Simulation summary

Within DFT (r2SCAN), Pd (Fm-3m) (+3.6% uniaxial strain along [110], other dimensions held) is found to have a phonon-limited resistivity at 300 K of 11.0 μΩ cm. Measurements on unstrained Pd (fcc, Fm-3m) find a resistivity of 10.5 μΩ cm (295 K). tetragonal VFePt$_2$ (No. 123) was studied in r2SCAN+rVV10 (remark: doubtful), where its formation energy equals -0.53 eV/atom. tetragonal RhNi$_4$Al$_5$ (No. 123) was studied in DFT (PBEsol), where its volume equals 12.0 Å³/atom. rhombohedral In$_2$N (No. 166) (on the lattice of Sc2N) was studied in r2SCAN+rVV10, where its density of states within about 0.2 eV of the Fermi level equals 0.254 states/eV per atom. Within DFT (r2SCAN), rhombohedral BSiPN$_4$ (No. 146) (+4.5% biaxial strain in the (10-10) plane) is found to have a static dielectric constant of 6.6. ScSbCr2O6 (R3) was studied in DFT (r2SCAN) (remark: not the ground state), where its net magnetic moment equals 0.60 μB/atom. orthorhombic Nb$_2$Al (No. 69) was studied in hybrid DFT (HSE06), where its calculated band gap equals 0.00 eV. Experimentally, Nb2Al (P42/mnm) has a band gap of 0 eV (a metal, no gap). tetragonal Ta$_4$N$_3$ (No. 139) (+2.4% uniaxial strain along [001], other dimensions held) was studied in DFT-LDA, where its density of states within about 0.2 eV of the Fermi level equals 0.329 states/eV per atom, its energy relative to the unstrained cell equals 13.77 meV/atom and its uniaxial stress, positive in tension equals 15.40 GPa.